Calculated properties

amorphous InGaZnO4 (cooled at 270 K/ps), O atom (bonded to 3 In and 1 Ga; 3.28 Å from the defect) at interstitial H (charge +1; as a hydroxyl; nearest metals Ga at 2.3 Å, Ga at 2.5 Å, In at 3.2 Å, Ga at 3.4 Å and In at 3.5 Å) | HSE06 on r2SCAN geometries (remark: such values missed their lab check; a learned potential made the glass; includes a lasting rearrangement of the glass) | quadrupole coupling C_Q of ¹⁷O 2.65 MHz